First-principles data

reaction Ru(chd)(CO)3* + O* → Ru(chd)(CO)2* + CO2* on Ru(0001) precovered with 7.5 O per nm², 1.59 nm² cell, chd: 1,3-cyclohexadiene
functional: optB88-vdW//rev-vdW-DF2
remark: the same calculation in rev-vdW-DF2 missed its lab check on clean surfaces' barriers; the barrier may be too low, as DFT didn't follow the whole path; DFT didn't follow the whole path
activation barrier with respect to the separately adsorbed reactants: 2.03 eV